Compound & Case & Method & Remark & Result \\
\hline
clean GaN(10-10) & surface Ga atom (bonded to 3 N, and to O of the adsorbate; level with the adsorbate-free surface's top heavy atom; one of 2 alike) beside reacted RuO4 (split into O3Ru (on Ga and N) and O (on Ga)), at a coverage of 1.01/nm² & HSE06 ΔSCF on r²SCAN+rVV10 geometries & its lab check passed, but had no case like this; other products may be lower & gallium 2p3/2 core-electron binding energy shift (ΔCEBE) from the same level in the substrate 0.29 eV \\
(010) β-Ga$_{2}$O$_{3}$ hydroxylated to 5.8 bridging and 5.8 terminal OH/nm² & Ga atom (in CH4GaO; bonded to O and C, and to 2 O of the surface) of the adsorbed product of the step O-GaMe2* + H2O → O-GaMe(OH)* + CH4 (earlier: GaMe3 binds at O-H and loses Me as CH4), at a coverage of 0.73/nm² & PBEsol ΔSCF on r²SCAN+rVV10 geometries & not checked against measurements; the product may have lower forms & shift in gallium 2p3/2 core-electron binding energy (ΔCEBE) from Ga bonded to 3 C in the free Ga(CH₃)₃ molecule -0.32 eV \\